Calculated properties

With PET-MAD corrected by r²SCAN+rVV10, by classical dynamics, we obtain for AgTaMoS₄ (space group Cmcm, #63) (element: Ag, temperature: 600, vacancies: 0) a log Ag tracer diffusivity (or upper bound) in the defect-free crystal at 600 K of -4.44 log₁₀ of cm²/s, a log10 partial ionic conductivity of silver at 600 K with no defects introduced (DFT-corrected force-field MD, value or upper bound) of 0.27 S/cm and an activation energy of silver self-diffusion in the defect-free crystal from molecular dynamics with a DFT-corrected interatomic potential of 0.16 eV.
Calculations on Ag7GeS6 (space group P213) (element: Ag, temperature: 600, vacancies: 0) with PET-MAD corrected by r²SCAN, by classical dynamics yield a log Ag tracer diffusivity (or upper bound) in the defect-free crystal at 600 K of -4.87 log₁₀ of cm²/s and an activation energy of silver self-diffusion in the defect-free crystal from molecular dynamics with a DFT-corrected interatomic potential of 0.14 eV.